Calculated properties

CH$_3$CCH adsorbate on the mixed molybdenum/nitrogen termination of beta-Mo$_2$N(001) by rev-vdW-DF2 (remark: this method missed its lab check on binding energies) → ΔG$_{ads}$ (harmonic approximation, 200 °C, 10 Pa) -1.50 eV, ΔG$_{ads}$ (harmonic approximation, 300 °C, 10 Pa) -1.22 eV, ΔG$_{ads}$ (harmonic approximation, 400 °C, 10 Pa) -0.94 eV
SiH$_4$ on Si-terminated MnP-type RhSi(011), axes b < a < c by rev-vdW-DF2 (remark: this method missed its lab check on binding energies) → ΔG$_{ads}$ (harmonic approximation, 200 °C, 10 Pa) 0.65 eV, ΔG$_{ads}$ (harmonic approximation, 300 °C, 10 Pa) 0.86 eV, ΔG$_{ads}$ (harmonic approximation, 400 °C, 10 Pa) 1.08 eV
Mo(CO)6(ads) on Mo(321) by RPBE//rev-vdW-DF2 (remark: the same calculation in rev-vdW-DF2 missed its lab check on binding energies; some starts fell apart, so it may be short-lived) → ΔG$_{ads}$ (harmonic approximation, 200 °C, 10 Pa) -0.96 eV, ΔG$_{ads}$ (harmonic approximation, 300 °C, 10 Pa) -0.63 eV, ΔG$_{ads}$ (harmonic approximation, 400 °C, 10 Pa) -0.30 eV
atomic F adsorbed on Ni/Si-terminated NiSi(010) (axes b < a < c) by r2SCAN+rVV10//rev-vdW-DF2 (remark: the same calculation in rev-vdW-DF2 missed its lab check on binding energies) → ΔG$_{ads}$ (harmonic approximation, 200 °C, 10 Pa) -4.44 eV, ΔG$_{ads}$ (harmonic approximation, 300 °C, 10 Pa) -4.23 eV, ΔG$_{ads}$ (harmonic approximation, 400 °C, 10 Pa) -4.02 eV
HN(CH3)2 adsorbed on Si-terminated ZrSi2(021) (axes c < a < b) by r2SCAN+rVV10//rev-vdW-DF2 (remark: the same calculation in rev-vdW-DF2 missed its lab check on binding energies) → ΔG$_{ads}$ (harmonic approximation, 200 °C, 10 Pa) 0.11 eV, ΔG$_{ads}$ (harmonic approximation, 300 °C, 10 Pa) 0.37 eV, ΔG$_{ads}$ (harmonic approximation, 400 °C, 10 Pa) 0.62 eV
CH$_3$CH$_2$CH$_2$CH$_3$ adsorbate on the Si termination of TiSi(210) (axis convention b < c < a) by rev-vdW-DF2 (remark: this method missed its lab check on binding energies) → ΔG$_{ads}$ (harmonic approximation, 200 °C, 10 Pa) 0.67 eV, ΔG$_{ads}$ (harmonic approximation, 300 °C, 10 Pa) 0.90 eV, ΔG$_{ads}$ (harmonic approximation, 400 °C, 10 Pa) 1.13 eV
Al(N(CH3)2)3 adsorbed on Al-terminated θ-CuAl2(001) by r2SCAN+rVV10//rev-vdW-DF2 (remark: the same calculation in rev-vdW-DF2 missed its lab check on binding energies) → ΔG$_{ads}$ (harmonic approximation, 200 °C, 10 Pa) -1.40 eV, ΔG$_{ads}$ (harmonic approximation, 300 °C, 10 Pa) -1.09 eV, ΔG$_{ads}$ (harmonic approximation, 400 °C, 10 Pa) -0.79 eV
AlHBr2 adsorbed on Al-terminated Al3Ta(110) by r2SCAN+rVV10//rev-vdW-DF2 (remark: the same calculation in rev-vdW-DF2 missed its lab check on binding energies) → ΔG$_{ads}$ (harmonic approximation, 200 °C, 10 Pa) -1.20 eV, ΔG$_{ads}$ (harmonic approximation, 300 °C, 10 Pa) -0.93 eV, ΔG$_{ads}$ (harmonic approximation, 400 °C, 10 Pa) -0.67 eV